Calculated properties

monoclinic hafnia, N–Ta complex (N_O–Ta_Hf), on the O site with 4 Hf neighbours at a mean 2.20 Å, net spin 1 μB at charge -1 and 2 μB at charge -2; DD-r²SCAN (remark: the pair isn't bound at some charges); (−1/−2) thermodynamic transition level above the valence band edge: 5.95 eV; (−1/−2) thermodynamic transition level below the conduction band edge: 0.63 eV
InAl3As4 [P-43m], Re on In's site, an ordered alloy; r²SCAN with HSE06 band edges (remark: spin-orbit coupling matters here, and is left out; less sure for a partly filled d or f shell); (+2/+1) thermodynamic transition level above the valence band edge: 0.31 eV; (+2/+1) thermodynamic transition level below the conduction band edge: 1.84 eV; (+1/0) thermodynamic transition level above the valence band edge: 0.77 eV; donor ionization energy (+1/0): 1.38 eV; acceptor ionization energy (0/−1): 1.90 eV; (0/−1) thermodynamic transition level below the conduction band edge: 0.25 eV
CdTe (cadmium telluride), Ta substituting for Cd, net spin 1 μB at charge +2 and 2 μB at charge +1; DD-r²SCAN; (+2/+1) thermodynamic transition level above the valence band edge: 0.52 eV; (+2/+1) thermodynamic transition level below the conduction band edge: 1.28 eV
HfZrO4 [Pc], Fe on Hf's site, net spin 5 μB at charge +1 and 6 μB at charge 0; DD-r²SCAN (remark: the same atoms are lower as another defect; the spin is unsure; the host itself traps this carrier about as well); (+1/0) thermodynamic transition level above the valence band edge: 0.85 eV; donor ionization energy (+1/0): 5.48 eV
Al₃InP₄ [P-43m, cubic], Fe substituting for In, an ordered alloy; r²SCAN with HSE06 band edges (remark: less sure for a partly filled d or f shell; the host's gap may be too narrow; this method missed its lab check); acceptor ionization energy (0/−1): 1.40 eV; (0/−1) thermodynamic transition level below the conduction band edge: 1.00 eV
GaAs (gallium arsenide), Rh substituting for Ga, net spin 2 μB at charge 0 and 3 μB at charge -1; HISS (remark: the spin is unsure; this method missed its lab check); acceptor ionization energy (0/−1): 0.62 eV; (0/−1) thermodynamic transition level below the conduction band edge: 1.10 eV
Al₈As₇Sb [F-43m, cubic], Ru substituting for Al, an ordered alloy, on the 16e site with 3 As + 1 Sb neighbours at a mean 2.49 Å; DD-RSH-CAM (remark: less sure for a partly filled d or f shell); (+1/0) thermodynamic transition level above the valence band edge: 0.74 eV; donor ionization energy (+1/0): 1.04 eV; acceptor ionization energy (0/−1): 1.24 eV; (0/−1) thermodynamic transition level below the conduction band edge: 0.54 eV
ZrSiO4 [I41/amd], interstitial H, net spin 0 μB at charge +1 and 1 μB at charge 0; DD-r²SCAN (remark: one charge is never the lowest (negative U)); (+1/0) thermodynamic transition level above the valence band edge: 6.43 eV; donor ionization energy (+1/0): 1.25 eV